Calculated properties

Q: What does PBE give for cubic Sr3CdF8 (Pm-3m, cubic) (remark: without LO-TO splitting)?
A: The highest zone-center phonon frequency is 350 cm-1.

Task: estimate the PBEsol result for hexagonal Re (rhenium) (P63/mmc, hexagonal) (uniaxial strain ε = +2% along [0001]).
Answer: lowest optical phonon at the zone centre (negative if imaginary) 85.93 cm⁻¹

Q: What does CHGNet 0.3.0 (machine-learned potential) give for rhombohedral ZrMoC2 (R-3m, rhombohedral) (at 9 GPa)?
A: The volume is 11.3 Å³/atom.

Task: estimate the mBJ result for Sc2InAlN4 (R-3m) (+2.4% biaxial strain in the (0001) plane).
Answer: theoretical smallest direct gap 3.160 eV

Task: estimate the PBE+D3(BJ) result for In2GaAlSb4 (P-4m2) (+3% uniaxial strain along [001]).
Answer: volume 32.0 Å³/atom

Q: What does PBE give for MnFeAlSb (P21)?
A: The formation energy is -0.02 eV/atom.

Task: estimate the HSE06@PBE result for MgPbSe2 (R3m).
Answer: theoretical smallest direct gap 2.213 eV

Q: What does PBEsol give for a sheet of S3Br?
A: The electron affinity is 5.08 eV.

Task: estimate the PBE result for TbNiSn3 (Pm-3m).
Answer: formation energy -0.23 eV/atom

Q: What does LDA give for monoclinic SnSiS2Te2 (Pm, monoclinic)?
A: The formation energy is -0.21 eV/atom.

Q: What does PBEsol give for 4H-SiC (P63mc) (+2% uniaxial strain along [0001])?
A: The mean electron effective mass is 0.34 m_e.
In the lab, unstrained SiC (4H, P63mc) shows an electron mass of 0.36 m_e (300 K).

Task: estimate the PBE+U result for trigonal NaFeGaF6 (P321, trigonal).
Answer: lattice constant a 9.014 Å and lattice constant c 4.915 Å